Crystal; Space group; Functional; Result
LiBaIrH6; F-43m; r2SCAN; volume 12.7 Å³ per atom
RuSbP; Pmn2_1; r2SCAN+rVV10; computed least direct gap 0.93 eV
Rb2ZnO2; I4/mmm; r2SCAN+rVV10; computed Kane energy of the transition across the least direct gap 0.00 eV
LaPdSi3; I4mm; r2SCAN; "width of the hyperbolic range of photon energy 0.00 eV; chroma C* 1; lightness L* 79; redness a* 0.00; yellowness b* 1; least plasma energy over polarisations 2.71 eV"